{"compound": "Zr2Co5AlB2", "space_group": "P4/mbm", "method": "r²SCAN", "distance between the nearest cobalt and boron atoms [Å]": 2.09, "distance between the nearest zirconium and boron atoms [Å]": 2.53, "distance between the nearest cobalt and aluminum atoms [Å]": 2.54}